[PBE0-D3(BJ)/SMD//B3LYP-D4] aqueous etch step in which H3PO4 breaks the Si-N bond of Si(NH2)2-NH in silicon nitride modeled as the ring cluster Si(NH2)2NH(SiH2NH)2, explicit solvation by 3 further H2O, 1 mol dm⁻³ etchant, by an associative mechanism (remark: this method missed its lab check; in ωB97M-V/SMD it lies below a neighboring minimum, so is no barrier from that side): Gibbs energy ΔG of transition state 2 (transfer of hydrogen) relative to the infinitely separated reactants at 25 °C = -29.4 kJ/mol
[DFT (PBEsol)] Mo (Im-3m), Cu migration by the vacancy mechanism, path: the lowest for long-range travel, on Mo's site, paired with a vacancy of Mo (remark: this method missed its lab check): energy barrier to migration with the cell volume changed hydrostatically by -1.5% = 1.266 eV, energy barrier to migration with the cell volume changed hydrostatically by +1.5% = 1.293 eV, migration energy at -2% biaxial strain in the (110) plane for the most favorable orientation = 1.174 eV, migration energy at +2% biaxial strain in the (110) plane for the most favorable orientation = 1.197 eV, activation energy for migration in the most favorable orientation, uniaxially stressed along [100] to -1% strain = 1.259 eV, activation energy for migration in the most favorable orientation, uniaxially stressed along [100] to +1% strain = 1.263 eV
[HSE06 on r2SCAN geometries] a-InGaZnO4 obtained at a quenching rate of 3 K ps⁻¹, In atom (bonded to 6 O; 3.24 Å from the defect) at interstitial H (charge -1; as H on metal; nearest metals In at 1.8 Å, Ga at 2.7 Å, Zn at 2.9 Å, Ga at 2.9 Å and In at 2.9 Å) (remark: such values missed their lab check, which had only other elements; a learned potential made the glass; usually not the lowest form at this charge; includes a lasting rearrangement of the glass): ¹¹⁵In quadrupolar coupling constant C_Q = 228 MHz
[RPBE] hexagonal ruthenium (P63/mmc), one-dimensional strain normal to (10-10), laterally clamped (remark: not checked against measurements; in r2SCAN an instability sets in before the peak): ideal strength with lateral strains fixed at zero (first peak in true stress) = 43.3 GPa, nominal tensile strain at the stress maximum = 18 %
[r2SCAN-D4/SMD//B3LYP-D4] aqueous cleavage of the Si-O bond of Si(CH3)3-OSi(OH)3 (a cluster model of a silylated oxide or low-k film) by water, direct mechanism in pure water, no adduct, 3 extra explicit H2O (remark: this method missed its lab check; the change with temperature is unreliable): decadic logarithm of the Eyring–Polanyi rate per bond in s⁻¹ at 80 °C in neat water = -10.1, decadic logarithm of the Eyring–Polanyi rate per bond in s⁻¹ at 160 °C in neat water = -7.3
[rev-vdW-DF2//r2SCAN+rVV10] SiO2(101) (α-cristobalite, 4.9 single silanols per nm² as prepared) after adsorption of HF to a coverage of 4.9 per nm², removal of one surface atom as SiF4(g), in-plane supercell area: 1.63 nm2 (remark: not checked against measurements; an upper bound): energy cost of removal at the easiest site found, with any ligands abstracted from the surface = 4.62 eV
[optB88-vdW on rev-vdW-DF2 geometries] TiO2(101) (anatase, clean surface), ordered monolayer of the thiol C6H6S (R-SH → RS* + H*, R = phenyl, H* on a surface anion), 2-molecule cell, 3.45 molecules/nm² (remark: this kind of calculation missed its lab check; such changes were mostly too negative): change in work function after coating, taken as the vacuum-level step with band bending neglected = -0.51 eV
[B3LYP-D4/C-PCM] the second transition state in the aqueous cleavage of the Si-O bond of Si(OH)3-OSiH3 (a cluster model of SiO2) by OH⁻, no further explicit waters, etchant at 1 mol/L, associative path; at this point: Si-O breaks: Si–O(leaving group) distance = 2.323 Å, magnitude of the imaginary frequency ν‡ = 185 cm^-1
[harmonic transition-state theory on RPBE//rev-vdW-DF2] reaction Si(CH3)2(OC(CF3)(CHC(CF3)(O)))* → hfac* + Si(CH3)2* on Ir(111), hfac: hexafluoroacetylacetonate: log10 k_f(200 °C) in s⁻¹ = 9.6, log10 k_f(300 °C) in s⁻¹ = 10.3, log10 k_f(400 °C) in s⁻¹ = 10.9, log10 of the reverse rate coefficient in s⁻¹ per surface site at 300 °C, for unit coverages of the reacting species = 11.0
[transition-state theory on r2SCAN+rVV10] amorphous Si3N4 with 4.3 NH2 and 4.3 NH per nm², reaction Ru(tmm)(CO)3 → Ru(tmm)(CO)2* + CO (Ru(tmm)(CO)3 = tricarbonyl(trimethylenemethane)ruthenium) at a full inhibitor layer of benzoic acid (bound by PhCOOH + NH2* → C7H5O2* + NH3; 4.3 per nm²), less one molecule per cell,, 1.16 nm² cell, gas at 10 Pa (remark: not checked against measurements; a higher saddle may lie on the way; from a constrained structure, not a true saddle; its edge-sharing tetrahedra may be unusually reactive; one patch of a glass that a learned potential made; the slab has a lower form; with estimated vibrations): log10(net TOF / s⁻¹) at 150 °C, without competing reactions = -30.5, log10(net TOF / s⁻¹) at 250 °C, without competing reactions = -24.7, log10(net TOF / s⁻¹) at 350 °C, without competing reactions = -20.8
[PW6B95-D3(BJ)//ωB97X-D3(BJ)] gas-phase oxygen transfer MoCp2 + N2O → MoOCp2 + N2 (remark: the same calculation in ωB97M-V missed its lab check on activation energies; spin-contaminated): activation enthalpy at 298 K relative to the separated reactants on the singlet surface = -48.5 kJ/mol
[DFT (r2SCAN)] cubic silver (Fm-3m), v_Ag-mediated Au_Ag diffusion, path: the lowest for long-range travel (remark: a rival form or path lies close; the same calculation in PBEsol missed its lab check): activation volume for migration (positive when the barrier increases with pressure) = 3.4 Å³, strain derivative of the migration barrier for biaxial strain in the (111) plane (tensile positive), minimum over orientations = -25 meV/%, maximum ∂E_m/∂ε_biax over orientations, (111) plane, tensile strain positive = -22 meV/%, min. dE_m/dε over orientations (uniaxial stress ∥ [100], tensile ε > 0) = -53 meV/%, upper limit over orientations of the slope of hopping barrier versus tensile strain, uniaxial loading along [100] = 22 meV/%
[r2SCAN+rVV10] hexafluoroacetylacetone (enol) adsorbed on Si(111), with one H on each top Si atom, coverage 0.87 per nm², intact (remark: at best metastable, as a reacted form is lower in r2SCAN+rVV10): shortest nonbonded distance from C of the adsorbed species to H of the substrate surface = 2.53 Å
[transition-state theory on optB88-vdW//r2SCAN+rVV10] Ge(100)-(2×1) with two H per dimer, one on each dimer atom, reaction Ge-H* + Ge2H6 → Ge-GeH3* + GeH4, in-plane cell area 1.28 nm², pressure of the gas 10 Pa (remark: r2SCAN+rVV10 missed its lab check on sticking probabilities; a lower path may exist; with estimated vibrations): log10(net TOF / s⁻¹) at 150 °C, without competing reactions = -16.8, log10(net TOF / s⁻¹) at 250 °C, without competing reactions = -13.5, log10(net TOF / s⁻¹) at 350 °C, without competing reactions = -11.2, log10(net TOF / s⁻¹) at 450 °C, without competing reactions = -9.6
[RPBE on rescaled r2SCAN geometries] cubic nickel monoaluminide (Pm-3m), freestanding 1.29-nm-thick (100)-oriented thin film, 9 atomic layers, Al-terminated on both sides, ordered O adlayer of 6.1 atoms/nm² on the top surface (remark: not checked against measurements): E_ads per O atom (vs. ½ O2, negative = exothermic, ZPE excluded) = -3.53 eV
[r2SCAN + spin-orbit coupling + a Boltzmann size-effect model] Heusler Pd2ScAl (Fm-3m), averaged over orientations, single crystal with fully diffuse surfaces (remark: not checked against measurements; its bulk resistivity comes from a calculation that missed its lab check; the lattice has imaginary phonons at 295 K in one or more functionals): electrical resistivity as a 5 nm thin film at 295 K = 32.9 micro-ohm cm, electrical resistivity as a 10 nm thin film at 295 K = 27.0 micro-ohm cm, electrical resistivity as a 20 nm thin film at 295 K = 24.2 micro-ohm cm, electrical resistivity as a 50 nm thin film at 295 K = 22.6 micro-ohm cm